Simulation summary

CaTa2Ru3 (P-3m1), spin-orbit: if heavy / the Boltzmann equation for a metal (on r²SCAN's electron-phonon coupling, with PBEsol's spin-orbit correction) / phonon-limited resistivity at 300 K in r2SCAN, with any correction for spin-orbit coupling: 13.03 μΩ cm / phonon-limited resistivity at 300 K along the best direction in r2SCAN, with any correction for spin-orbit coupling: 12.95 μΩ cm / ratio of the highest to the lowest resistivity by direction in r2SCAN, with any correction for spin-orbit coupling: 1.01 / mean free path of electrons at 300 K in r2SCAN, with any correction for spin-orbit coupling: 23.7 nm / Drude lifetime of the electrons at 300 K: 26.78 fs / resistivity at 300 K of a square wire 8 nm wide in r2SCAN, with any correction for spin-orbit coupling: 35.5 μΩ cm
Li3Mg4Ni (P4/mmm), spin-orbit: if heavy / phonons alone in r²SCAN, at 300 K / phonon-limited resistivity at 300 K in r2SCAN, with any correction for spin-orbit coupling: 9.63 μΩ cm / mean free path of electrons at 300 K in r2SCAN, with any correction for spin-orbit coupling: 12.6 nm
orthorhombic Th-Sc compound Th5Sc3 (Cmmm), spin-orbit: if heavy / the Boltzmann equation for a metal (on r²SCAN's electron-phonon coupling, with PBEsol's spin-orbit correction) / phonon-limited resistivity at 300 K in r2SCAN, with any correction for spin-orbit coupling: 96.28 μΩ cm / phonon-limited resistivity at 300 K along the best direction in r2SCAN, with any correction for spin-orbit coupling: 87.10 μΩ cm / ratio of the highest to the lowest resistivity by direction in r2SCAN, with any correction for spin-orbit coupling: 1.34 / mean free path of electrons at 300 K in r2SCAN, with any correction for spin-orbit coupling: 2.0 nm / Drude lifetime of the electrons at 300 K in r2SCAN, with any correction for spin-orbit coupling: 5.4 fs / resistivity at 300 K of a square wire 8 nm wide in r2SCAN, with any correction for spin-orbit coupling: 108.8 μΩ cm
trigonal zirconium niobium carbide (ZrNb2C3) (P-3m1), spin-orbit: if heavy / phonons alone in r²SCAN, at 300 K / phonon-limited resistivity at 300 K in r2SCAN, with any correction for spin-orbit coupling: 28.53 μΩ cm / mean free path of electrons at 300 K in r2SCAN, with any correction for spin-orbit coupling: 4.3 nm